With HSE06, we obtain for a neutral H interstitial in SrMg5 in P6/mmm (72-atom cell, Mg-rich) (remark: doubtful: it includes the strain energy of another functional's geometry) an E_form of -0.19 eV.
With PBEsol+D3(BJ), we obtain for a neutral Cd vacancy in Cd1 Hg2 Te4 Zn1 in P4̄2m (32-atom cell, from the pure elements) (remark: doubtful: it includes the strain energy of another functional's geometry) an E_form of 1.95 eV.
With HSE06, we obtain for neutral interstitial C in In2 Pd1 Pt2 Ti3 Zn1 in Amm2 (27-atom cell, from the pure elements) (remark: doubtful: it includes the strain energy of another functional's geometry) an E_form of 0.84 eV.
Calculations on a neutral Ti vacancy in Al1 Co1 Ti1 in I4mm (27-atom cell, from the pure elements) with PET-OMat-S (machine-learned potential) yield an E_form of 2.34 eV.
With HSE06, we obtain for neutral interstitial N in Cu1 Pd3 Pt2 in P4/mmm (54-atom cell, from the pure elements) (remark: doubtful: it includes the strain energy of another functional's geometry) an E_form of 1.35 eV.
With AM05, we obtain for a neutral Sn-on-Ir antisite defect (site 2 of 3) in Ca2 Ga3 Ir4 Sn1 in P4̄m2 (30-atom cell, from the pure elements) (remark: doubtful: it includes the strain energy of another functional's geometry) an E_form of 0.84 eV.
Calculations on a neutral Au-on-Mg antisite defect in Au1 Cu1 Mg4 in I422 (48-atom cell, from the pure elements) with optB88-vdW (remark: doubtful: it includes the strain energy of another functional's geometry) yield an E_form of -0.32 eV.
Calculations on a neutral Sr vacancy in Sr2Pd4As3Sb in P-4m2 (30-atom cell, from the pure elements) with PET-MAD-S 1.6 (machine-learned potential) yield an E_form of 3.84 eV.